Computed values

A neutral vacant Pt site in europium platinum silicide EuPtSi in P2_13 (24-atom cell, μ_i = μ_i(pure element)) was studied in r2SCAN, where its formation energy equals 3.4 eV.
intermetallic Nb2RhAu2 in Immm was studied in PBEsol, where its bulk modulus equals 215 GPa.
Within mTASK, a neutral vacant Ga site (site 6 of 6) in AlGa6PAs6 in R3m (simulation box of 42 atoms) is found to have a calculated widest gap near the Fermi level of 1.269 eV and a calculated gap between filled and empty levels of 0.000 eV.
Within HISS, a (100) slab of intermetallic Zr2AuAg in I4/mmm (d_slab = 6.3 Å) (remark: doubtful: it includes the strain energy of another functional's geometry) is found to have a surface energy of 1.5 J/m2.
intermetallic Mn2Fe4CoPd5 in Pmm2 was studied in PET-OMat-S (machine-learned potential) (remark: not the ground state), where its shear modulus (Hill average) equals 37.04 GPa, its Young's modulus (Hill average) equals 100.8 GPa, its highest zone-centre vibration of the computed cell equals 240.7 cm⁻¹, its Poisson's ratio (Hill average) equals 0.361, its longitudinal speed of sound in a polycrystal equals 4.289 km/s and its transverse speed of sound in a polycrystal equals 2.000 km/s.
the calcium cobalt boride CaCoB in P4/nmm was studied in PBEsol+DMFT, where its largest lasting moment of a d shell in the paramagnet equals 0.042 μB, its largest instantaneous moment of a d shell equals 1.381 μB and its mass enhancement of the quasiparticles equals 1.088.
Within optPBE-vdW, Ag substituting for Zn in Pt2PdZn4 in I4/mmm (1 in 16) is found to have a density of states within about 0.4 eV of the Fermi level of 0.286 states/eV per atom.
Within optB86b-vdW, In2Sb4Se4Te5 in Cm (remark: doubtful: the gap is so narrow that the bands may be crossed or inverted) is found to have a calculated smallest direct gap of 0.273 eV.